First-principles data

With r2SCAN+U, we obtain for CrLaMnO6 (P-31c, No. 163) a conduction-band density-of-states effective mass of 2.6 m0, a 300 K effective density of conduction-band states NC of 1e+20 per cm³, a separation between the lowest conduction band and the next one of the same spin of 0.00 eV, an energy of the opposite-spin conduction band minimum above the CBM of 1.29 eV, an effective hole mass of 5.1 m0 and a valence band DOS mass of 9.0 m0.

With r2SCAN, we obtain for LiAgCl2 (P-4m2) a conduction-band density-of-states effective mass of 0.44 m0, a 300 K effective density of conduction-band states NC of 7.3e+18 per cm³, an energy separation to the next conduction band of 2.77 eV, an effective hole mass of 3.5 m0, a valence band DOS mass of 5.3 m0 and an effective density of states in the valence band at 300 K of 3.1e+20 per cm³.

With r2SCAN+U, we obtain for F4FeMg (C2/c, No. 15) a conduction-band density-of-states effective mass of 1.3 m0, a 300 K effective density of conduction-band states NC of 3.8e+19 per cm³, a separation between the lowest conduction band and the next one of the same spin of 0.18 eV, a valence band DOS mass of 23 m0, an effective density of states in the valence band at 300 K of 2.8e+21 per cm³ and an energy separation to the next valence band of the same spin of 0.00 eV.

Calculations on AsCsSr (Pnma, No. 62) with r2SCAN+rVV10 yield a conduction-band density-of-states effective mass of 0.55 m0, a 300 K effective density of conduction-band states NC of 1e+19 per cm³, an energy separation to the next conduction band of 0.13 eV, an effective hole mass of 3.6 m0, a valence band DOS mass of 8.4 m0 and an effective density of states in the valence band at 300 K of 6.1e+20 per cm³.

Calculations on C10H6O4 (Fdd2) with r2SCAN+rVV10 yield a conduction-band density-of-states effective mass of 6.7 m0, a 300 K effective density of conduction-band states NC of 4.4e+20 per cm³, an energy separation to the next conduction band of 0.00 eV, an effective hole mass of 7.4 m0, a valence band DOS mass of 10 m0 and an effective density of states in the valence band at 300 K of 8.4e+20 per cm³.

Calculations on Sc2VO5 (Pna21) with r2SCAN+U yield a conduction-band density-of-states effective mass of 4.3 m0, a 300 K effective density of conduction-band states NC of 2.2e+20 per cm³, a separation between the lowest conduction band and the next one of the same spin of 0.00 eV, an energy of the opposite-spin conduction band minimum above the CBM of 0.81 eV, an effective hole mass of 11 m0 and a valence band DOS mass of 9.6 m0.

With r2SCAN+U, we obtain for pyroxene Ge2NaO6V a conduction-band density-of-states effective mass of 10 m0, a 300 K effective density of conduction-band states NC of 8.3e+20 per cm³, a separation between the lowest conduction band and the next one of the same spin of 0.83 eV, an effective hole mass of 23 m0, a valence band DOS mass of 20 m0 and an effective density of states in the valence band at 300 K of 2.3e+21 per cm³.

With r2SCAN, we obtain for BaMg2O8V2 (R-3, No. 148) a conduction-band density-of-states effective mass of 15 m0, a 300 K effective density of conduction-band states NC of 1.5e+21 per cm³, an energy separation to the next conduction band of 0.01 eV, an effective hole mass of 4.0 m0, a valence band DOS mass of 11 m0 and an effective density of states in the valence band at 300 K of 9.2e+20 per cm³.

Calculations on CuPdS3Sb (P212121, No. 19) with r2SCAN yield a conduction-band density-of-states effective mass of 1.2 m0, a 300 K effective density of conduction-band states NC of 3.4e+19 per cm³, an energy separation to the next conduction band of 0.00 eV, an effective hole mass of 1.1 m0, a valence band DOS mass of 2.6 m0 and an effective density of states in the valence band at 300 K of 1e+20 per cm³.

Calculations on Ga2SSeTe (Cc, No. 9) with r2SCAN+rVV10 yield a conduction-band density-of-states effective mass of 0.61 m0, a 300 K effective density of conduction-band states NC of 1.2e+19 per cm³, an energy separation to the next conduction band of 0.02 eV, an effective hole mass of 0.93 m0, a valence band DOS mass of 1.3 m0 and an effective density of states in the valence band at 300 K of 3.9e+19 per cm³.

Calculations on Ba5Gd8O21Zn4 (I4/m, No. 87) with r2SCAN yield a conduction-band density-of-states effective mass of 3.5 m0, a 300 K effective density of conduction-band states NC of 1.7e+20 per cm³, a separation between the lowest conduction band and the next one of the same spin of 0.19 eV, an effective hole mass of 1.3 m0, a valence band DOS mass of 2.0 m0 and an effective density of states in the valence band at 300 K of 7e+19 per cm³.

With r2SCAN, we obtain for CeF2LaSe2 (P4mm, No. 99) a conduction-band density-of-states effective mass of 0.39 m0, a 300 K effective density of conduction-band states NC of 6.1e+18 per cm³, a separation between the lowest conduction band and the next one of the same spin of 0.16 eV, an energy of the opposite-spin conduction band minimum above the CBM of 0.11 eV, an effective hole mass of 6.8 m0 and a valence band DOS mass of 4.7 m0.

With r2SCAN, we obtain for CaMgNp2O8 (Cmmm) a conduction-band density-of-states effective mass of 8.1 m0, a 300 K effective density of conduction-band states NC of 5.8e+20 per cm³, a separation between the lowest conduction band and the next one of the same spin of 0.00 eV, an effective hole mass of 27 m0, a valence band DOS mass of 14 m0 and an effective density of states in the valence band at 300 K of 1.3e+21 per cm³.

Calculations on Pb5TeO8 (P21/c) with r2SCAN yield a conduction-band density-of-states effective mass of 0.85 m0, a 300 K effective density of conduction-band states NC of 2e+19 per cm³, an energy separation to the next conduction band of 0.15 eV, an effective hole mass of 2.6 m0, a valence band DOS mass of 3.3 m0 and an effective density of states in the valence band at 300 K of 1.5e+20 per cm³.

With r2SCAN+rVV10, we obtain for ordered AgTe0.5S0.5 (Cm, No. 8) a conduction-band density-of-states effective mass of 0.26 m0, a 300 K effective density of conduction-band states NC of 3.4e+18 per cm³, an energy separation to the next conduction band of 2.73 eV, an effective hole mass of 0.59 m0, a valence band DOS mass of 2.6 m0 and an effective density of states in the valence band at 300 K of 1e+20 per cm³.

Calculations on KNdTe2 (R-3m, No. 166) with r2SCAN+rVV10 yield a conduction-band density-of-states effective mass of 1.3 m0, a 300 K effective density of conduction-band states NC of 3.7e+19 per cm³, an energy separation to the next conduction band of 1.99 eV, an effective hole mass of 0.54 m0, a valence band DOS mass of 1.0 m0 and an effective density of states in the valence band at 300 K of 2.6e+19 per cm³.